[r2SCAN-D4//ωB97X-D3(BJ)] gaseous SiF3(NEtMe), name: (ethylmethylamino)trifluorosilane (remark: not checked against measurements): vertical ionization energy = 9.09 eV, adiabatic ionization energy = 8.51 eV
[B2GP-PLYP-D3(BJ)//ωB97X-D3(BJ)] gaseous Zn(acac), name: (acetylacetonato)zinc (remark: not checked against measurements): vertical ionization energy = 7.41 eV, adiabatic ionization energy = 6.79 eV, vertical electron affinity = 0.76 eV, adiabatic electron affinity = 1.32 eV, anion vertical detachment energy = 2.35 eV
[r2SCAN-D4//ωB97X-D3(BJ)] gaseous LiBr, name: lithium bromide (remark: not checked against measurements): vertical ionization energy = 9.28 eV, adiabatic ionization energy = 9.02 eV, vertical electron affinity = 0.64 eV, adiabatic electron affinity = 0.69 eV, anion vertical detachment energy = 0.72 eV
[PBE0-D3(BJ)//ωB97X-D3(BJ)] gaseous Mo(CO)3(PMe3), name: tricarbonyl(trimethylphosphine)molybdenum (remark: not checked against measurements): vertical ionization energy = 7.40 eV, adiabatic ionization energy = 7.02 eV, vertical electron affinity = 0.91 eV, adiabatic electron affinity = 1.03 eV, anion vertical detachment energy = 1.15 eV
[PBE0-D3(BJ)//ωB97X-D3(BJ)] gaseous SiH2(OMe2), name: (dimethyl ether)dihydridosilicon (remark: not checked against measurements): vertical ionization energy = 7.51 eV, adiabatic ionization energy = 6.76 eV, adiabatic electron affinity (the anion is in loosely held pieces) = 0.60 eV, anion vertical detachment energy (the anion is in loosely held pieces) = 1.45 eV
[CCSD(T)//ωB97X-D3(BJ)] gaseous RuS2, name: ruthenium disulfide (remark: not checked against measurements; a ground state's spin is unsure; spin-contaminated): vertical ionization energy = 8.86 eV
[PBE0-D3(BJ)//ωB97X-D3(BJ)] gaseous TaOI2, name: diiodooxotantalum (remark: not checked against measurements): vertical ionization energy = 8.53 eV, adiabatic ionization energy = 8.15 eV
[CCSD(T)//ωB97X-D3(BJ)] gaseous Fe(C4H6), name: (butadiene)iron (remark: not checked against measurements): vertical ionization energy = 6.95 eV, adiabatic ionization energy = 6.56 eV, vertical electron affinity = 0.46 eV
[r2SCAN-D4//ωB97X-D3(BJ)] gaseous AlFBr, name: bromofluoroaluminium (remark: not checked against measurements): vertical ionization energy = 9.04 eV, vertical electron affinity = 1.62 eV, adiabatic electron affinity = 2.06 eV, anion vertical detachment energy = 2.52 eV
[r2SCAN-D4//ωB97X-D3(BJ)] gaseous PHBr, name: bromohydridophosphorus (remark: not checked against measurements): vertical ionization energy = 9.17 eV, adiabatic ionization energy = 9.09 eV, vertical electron affinity = 1.27 eV, adiabatic electron affinity = 1.42 eV, anion vertical detachment energy = 1.49 eV
[B2GP-PLYP-D3(BJ)//ωB97X-D3(BJ)] gaseous Mo(NtBu)2(NH2)2, name: diamidobis(tert-butylimido)molybdenum (remark: not checked against measurements; spin-contaminated): vertical ionization energy = 8.42 eV, adiabatic ionization energy = 7.83 eV
[ωB97M-V//ωB97X-D3(BJ)] gaseous GeCl2(C2H4), name: dichloro(ethylene)germanium (remark: not checked against measurements): vertical ionization energy = 9.58 eV, adiabatic ionization energy = 8.93 eV, vertical electron affinity = 0.36 eV, adiabatic electron affinity = 1.32 eV, anion vertical detachment energy = 2.59 eV